SrNi<sub>2</sub>As<sub>2</sub> in I4/mmm / RPBE / mean atomic volume: 19 A^3/atom